DFT results

Q: What does r2SCAN+rVV10 give for a Si atom (in H3O2Si; bonded to 2 H and O, and to O of the surface) of the adsorbed product of the step O-SiH3* + H2O2 → O-SiH2(OOH)* + H2 (earlier: SiH3(NiPr2) binds at O-H and loses NiPr2 as HNiPr2) on OH-terminated α-cristobalite SiO2(101) bearing 4.9 single Si–OH groups per square nanometer (θ = 0.61 nm⁻²) (remark: the product may have lower forms)?
A: The Si–H bond length is 1.48 Å, the Si–O bond length is 1.66 Å, the adsorbate–surface Si–O bond length is 1.62 Å and the height above the topmost non-hydrogen atom of the adsorbate-free surface is 1.3 Å.